Computed values

Q: What does PET-OMat-S+D3(BJ) (machine-learned potential) give for RbLiSnCl6 in No. 149 (+1.6% biaxial (0001) strain at constant perpendicular cell length)?
A: The strain energy per atom is 1.884 meV/atom and the average in-plane stress (σxx + σyy)/2 (tensile > 0) is 0.618 GPa.

Task: estimate the GGA-PBEsol result for In5As2Sb3 in Imm2 (-4.5% biaxial strain in the (001) plane).
Answer: strain energy per atom 28.29 meV/atom and average in-plane stress (σxx + σyy)/2 (tensile > 0) -3.309 GPa

Q: What does r²SCAN give for powellite (CaMoO4) (biaxial ε∥ = -1%, (001) plane)?
A: The strain energy per atom is 1.494 meV/atom and the average in-plane stress (σxx + σyy)/2 (tensile > 0) is -1.891 GPa.

Task: estimate the GGA-PBEsol result for rocksalt CdS (+1.5% uniaxial deformation along [001]).
Answer: strain energy per atom 1.490 meV/atom and uniaxial stress (tension positive) 1.574 GPa

Task: estimate the LDA result for Cu2CdGeS2Se2 in No. 42 (biaxial ε∥ = -2.4%, (001) plane).
Answer: strain energy per atom 6.627 meV/atom and average in-plane stress (σxx + σyy)/2 (tensile > 0) -2.176 GPa

Q: What does MACE-MPA-0 (machine-learned potential) give for Mn2OsSi in Pmmm (+1.2% biaxial strain in the (100) plane)?
A: The strain energy per atom is 3.290 meV/atom and the average in-plane stress (σxx + σyy)/2 (tensile > 0) is 3.635 GPa.

Q: What does GGA-PBEsol give for BeHg2ZnTe4 in No. 160 (biaxial ε∥ = +1.2%, (10-10) plane)?
A: The strain energy per atom is 2.067 meV/atom and the average in-plane stress (σxx + σyy)/2 (tensile > 0) is 0.932 GPa.

Q: What does Stillinger-Weber (force field) give for ZnSe in P3m1 (+1% biaxial strain in the (0001) plane)?
A: The strain energy per atom is 1.623 meV/atom and the average in-plane stress (σxx + σyy)/2 (tensile > 0) is 1.151 GPa.

Q: What does SG4 give for scheelite-type ScVO4 (biaxial ε∥ = +1.5%, (001) plane)?
A: The strain energy per atom is 4.343 meV/atom and the average in-plane stress (σxx + σyy)/2 (tensile > 0) is 4.650 GPa.

Task: estimate the GGA-PBEsol result for NaZnSeH in No. 166 (+1.5% biaxial (11-20) strain at constant perpendicular cell length).
Answer: strain energy per atom 1.953 meV/atom and average in-plane stress (σxx + σyy)/2 (tensile > 0) 1.123 GPa

Q: What does MACE-MPA-0 (machine-learned potential) give for HfNbSi2C4 in P3m1 (-1.5% biaxial strain in the (0001) plane)?
A: The strain energy per atom is 5.154 meV/atom and the average in-plane stress (σxx + σyy)/2 (tensile > 0) is -4.305 GPa.

Task: estimate the GFN1-xTB (tight binding) result for CV2 in P-3m1 (-1.2% uniaxial strain along [11-20]).
Answer: strain energy per atom 0.744 meV/atom and uniaxial stress (tension positive) -2.407 GPa

Q: What does r²SCAN give for Cu2CdSnSe3Te in No. 8 (biaxial ε∥ = -1.5%, (010) plane)?
A: The strain energy per atom is 3.455 meV/atom and the average in-plane stress (σxx + σyy)/2 (tensile > 0) is -1.437 GPa.

Q: What does EAM (force field) give for PtAu2 in C2/m (+1.2% uniaxial strain along [100])?
A: The strain energy per atom is 0.643 meV/atom and the uniaxial stress (tension positive) is 0.931 GPa.

Task: estimate the EAM (force field) result for Heusler TiCu2Al (biaxial ε∥ = +1%, (110) plane).
Answer: strain energy per atom 1.121 meV/atom and average in-plane stress (σxx + σyy)/2 (tensile > 0) 1.184 GPa

Task: estimate the GFN1-xTB (tight binding) result for wurtzite BeTe (biaxial ε∥ = +2.4%, (0001) plane).
Answer: strain energy per atom 15.85 meV/atom and average in-plane stress (σxx + σyy)/2 (tensile > 0) 4.744 GPa